First-principles data

Compound & Case & Method & Remark & Result \\
\hline
glassy CaMgSi2O6 & reaction Ca-O + NH3 → Ca-NH2 + H-O of one molecule with one Ca-O bond, one 2.36 Å bond picked as representative, attacked Ca with 6 O and leaving O with 1 Si + 1 Mg + 1 Ca at 104°/129° to the bond & PBE0-D3(BJ) on r2SCAN+rVV10 geometries & a learned potential made the glass & calculated gamma-point energy gap of the simulation cell before exposure to the molecule 6.39 eV; calculated Γ-point band gap of the supercell in the pre-reaction complex 6.44 eV \\
SiH3N(CH3)2 adsorbed on Si-terminated MnP-type RhSi(011) (axes b < a < c) precovered with 10.1 F per nm² & cell cross-section 1.58 nm^2 & rev-vdW-DF2 & the surface itself rearranges; the layer rearranges into a lower form than its reference; it may split as it lands; the layer has a lower arrangement that the search missed; may include a further rebuilding of the surface & net QTAIM charge on the adsorbate 0.40 e; ΔΦ (after minus before adsorption) -1.00 eV; maximum harmonic vibrational wavenumber of the adsorbate 3050 cm⁻¹ \\
Pt(111)/w-AlN(0001)/Pt(111) capacitor in short circuit & 8 cation planes thick, fcc Pt strained to fit the film, single domain, with 1/3 O added for each outermost cation at its top interface, at the bottom electrode & PBEsol on r2SCAN+rVV10 geometries & the same calculation in r2SCAN+rVV10 missed its lab check; an electrode reconstructed; an interface reacted; includes any change in the interface's bonding & n-type SBH difference between polarization states (away from minus toward the electrode) -0.01 eV \\
hydroxylated Al2O3(0001) of the α phase, with 15.3 bridging OH groups per nm² & reaction O-H* + Si(OMe)4 → O-Si(OMe)3* + MeOH (first ligand exchange), slab area 1.37 nm² per cell & HSE06-D3(BJ)//r2SCAN+rVV10 & - & calculated HOMO–LUMO gap of the thin slab before reaction (including surface states) 5.60 eV; slab HOMO energy vs. vacuum before reaction -6.36 eV; lowest unoccupied energy level of the starting slab with respect to vacuum -0.76 eV; calculated E_gap (thin slab, incl. surface states, after reaction, any gas product removed) 5.46 eV; vacuum-referenced highest occupied level of the reacted slab once any volatile product has desorbed -6.10 eV; slab LUMO energy relative to vacuum after the reaction step (any gaseous product removed) -0.64 eV \\
the reaction Rh(acac)(CO)2* → Rh(CH3C(O)CHC(CH2)O)(CO)2* + H* on Rh(111) precovered with 15.9 Zn per nm² & 1.57 nm² cell, acac: acetylacetonate & r2SCAN+rVV10//rev-vdW-DF2 & the same calculation in rev-vdW-DF2 missed its lab check on clean surfaces' barriers; the slab's lower magnetic state isn't used; it binds differently on the clean surface & TS energy shift, covered minus clean surface, gas-referenced 3.72 eV \\
gas-phase dissociation Hf(NHtBu)(OMe)3 → Hf(OMe)3 + NHtBu & - & r2SCAN-D4//ωB97X-D3(BJ) & not checked against measurements & 0 K bond dissociation energy 4.06 eV \\
pristine Ir(111) & C atom (bonded to 3 H and C; one of 3 alike) of intact adsorbed dicobalt hexacarbonyl tert-butylacetylene, coverage = 0.63/nm2 & RPBE ΔSCF on r2SCAN+rVV10 geometries & not checked against measurements; partly dissociated, with a bond stretched by over 18%; at best metastable, as a reacted form is lower & core-level C 1s binding-energy shift (relative to C bonded to 3 H and C in gaseous CCTBA, after adding the adsorbate-free surface's work function) -1.56 eV \\
post-reaction complex of the abstraction Si(OCH3)4 + F → Si(OCH2)(OCH3)3 + HF in the gas phase & doublet spin state & r2SCAN-D4//ωB97X-D3(BJ) & not checked against measurements & ΔH(298 K) relative to separated reactants -207.3 kJ mol⁻¹ \\